bare W(110) substrate, ordered monolayer of the amine C8H19N (R-NH2 → RNH2*, R = octyl), molecules packed at 4.04 per nm², 2 to a cell; optB88-vdW on rev-vdW-DF2 geometries (remark: this kind of calculation missed its lab check; such changes were mostly too negative; noisy by about 0.05 eV); coating-induced work function change: -2.72 eV
reaction [Pb(NH3)(H2O)5]²⁺ + NH3 ⇌ [Pb(NH3)2(H2O)2]²⁺ + 3 H2O in aqueous solution; DLPNO-CCSD(T)/CBS//B3LYP-D4 plus ωB97M-V/SMD solvation with no outer waters (remark: the same calculation in ωB97M-V/SMD missed its lab check; the method's mean absolute error on like measurements is 9.5 log units); lg K for complex formation at 25 °C: 5.9
amorphous In-Ga-Zn oxide (In:Ga:Zn = 4:1:1), 13 O atoms (those within 4 Å of the defect) at an O vacancy (charge +2; the missing O was bonded to 3 In and 1 Zn; nearest metals In at 2.3 Å, In at 2.4 Å, In at 2.4 Å, Zn at 2.7 Å and Ga at 3.6 Å); DFT (r2SCAN) (remark: not checked against measurements; a learned potential made the glass; includes a lasting rearrangement of the glass; without the cell's charged background, about 0.2 eV higher per unit of positive charge); initial-state contribution to the mean oxygen 1s binding-energy shift from the same atoms in the absence of the defect: 0.14 eV
splitting of CCC(C)O* into co-products CCO* and C2* on the (321) face of molybdenum; RPBE//rev-vdW-DF2; transition-state energy relative to the adsorbed reactant: 0.23 eV
N on O's site in amorphous In-Ga-Zn oxide (In:Ga:Zn = 1:1:2); DD-PBE0 (remark: a learned potential made the glass; not checked against measurements, and a related check on crystals missed); σ[ε(+1/-1)], site-to-site: 0.34 eV; site-to-site spread (1σ) in the (+1/-1) defect level position above E_v: 0.33 eV
SbOF⁻ formation by electron attachment to gas-phase SbOF2 with loss of a neutral fluorine atom; CCSD(T)//ωB97X-D3(BJ) (remark: not checked against measurements); 0 K thermochemical limit for the reaction: 1.33 eV
amorphous InGaZnO_x (In/Ga/Zn molar ratio 10/1/1), O atom (bonded to 3 In and 1 Ga at 1.99 to 2.46 Å), quenched structure 3, no defects; DFT (r2SCAN) (remark: such values missed their lab check; a learned potential made the glass); oxygen-17 quadrupolar coupling C_Q: 1.21 MHz; quadrupolar asymmetry: 0.79
the gas-phase dissociation SnMe3(NMe2) → SnMe3 + NMe2; B2GP-PLYP-D3(BJ)//ωB97X-D3(BJ) (remark: not checked against measurements); BDE(0 K): 2.75 eV
adsorbate-free Si(100) with buckled Si-Si dimers in a p(2×2) arrangement, C atom (bonded to H and 2 C; one of 2 alike) of intact adsorbed Pt(MeCp)Me3, surface coverage 0.85 nm⁻²; r2SCAN on r2SCAN+rVV10 geometries (remark: partly dissociated, with a bond stretched by over 18%; at best metastable, as a reacted form is lower; less sure, as electrons probably drifted into a level that the hole pulls down); Bader charge of C with the core hole (hole charge included): -1.24 e; change in adsorbate Bader electron population from the ground state to the core-hole state (overestimates electron transfer): 0.25
(111)-oriented bixbyite In2O3 with 0.6 oxygen atoms per nm² of its clean surface exchanged for chlorine at 2 Cl per O, reaction O(surface) + 2 HCl(g) → 2 Cl(surface) + H2O(g), lateral cell area of 1.78 nm²; rev-vdW-DF2//r2SCAN+rVV10 (remark: not checked against measurements); mean ΔE_rxn from zero up to this coverage: -2.84 eV
CH3CH(CH2)OH* → CH3C(CH2)OH* + H* on Rh(111); RPBE//rev-vdW-DF2; transition-state energy relative to the adsorbed reactant: 0.75 eV
gaseous VS, name: vanadium monosulfide; ωB97M-V//ωB97X-D3(BJ) (remark: a ground state's spin is unsure; spin-contaminated); V 4s weight in the excess-electron MO of the relaxed anion: 70 %; S 3p weight in the excess-electron MO of the relaxed anion: 4 %; fraction of the excess-electron orbital not spanned by the occupied free-atom shells at the anion equilibrium geometry: 20 %; root-mean-square radius of the excess electron's orbital at the optimized anion geometry: 2.4 Å